[RPBE at r2SCAN's lattice] 4H-SiC, vanadium-on-silicon substitution complexed with a sulfur-on-carbon substitution, 4H polytype, charge +1, C3v symmetry, atom: the defect's S, with 3 Si and 1 V as neighbours: Einstein wavenumber ν̃_E in the stiffest direction with the remaining atoms held fixed = 399 cm⁻¹
[r²SCAN] monoclinic ZrO₂, hydrogen–niobium defect pair (Hᵢ–Nb_Zr), charge +1, C1 symmetry, atom: the defect's H, with 1 O and 1 Nb as neighbours: Einstein wavenumber ν̃_E in the stiffest direction with the remaining atoms held fixed = 3379 cm⁻¹, ν̃_E (intermediate-stiffness axis, all other atoms fixed) = 923 cm⁻¹, Einstein wavenumber along the softest principal axis (all other atoms fixed) = 751 cm⁻¹